Computed values

crystal  system  theory  remark  peak absorption cross section at the oxygen K edge (1st peak out of 4) [Mb]  absolute height of the 2nd of 4 peaks in the oxygen K-edge absorption spectrum [Mb]  absolute height of the 3rd of 4 oxygen K-edge absorption peaks [Mb]  O K-edge XAS peak cross-section (peak 4 of 4) [Mb]
InGaZnO4 (amorphous, low density, 5.53 g/cm³)  O atom (neighbours Ga at 1.84 Å (which has 4 O), Ga at 1.86 Å (4 O), Zn at 2.22 Å (5 O)), defect-free, melt-quenched sample 1, broadened by 1 eV, energy scale aligned to the experimental peak of ZnO  r2SCAN with half a core hole  not checked against measurements; a learned potential made the glass  1.22  1.16  0.82  0.42